DFT results

C6H4Br2 in #14 was studied in r²SCAN+rVV10, where its largest phonon frequency in the Brillouin zone equals 3191 cm^-1, its mean phonon frequency equals 983 cm^-1, its Debye temperature from the mean phonon frequency equals 1885 K, its maximum phonon gap width Δω_max equals 1575 cm^-1, its zero-point energy equals 182.7 meV/atom and its isochoric specific heat capacity (298 K) equals 0.560 J/(g K).

AgIn5Te8 in P-42m (at 600 K) was studied in r²SCAN+rVV10, where its frequency at which the normalised accumulated lattice thermal conductivity for 100 nm crystallites reaches 50% equals 28 cm^-1 and its frequency at which the normalised accumulated lattice thermal conductivity for 100 nm crystallites reaches 90% equals 53 cm^-1.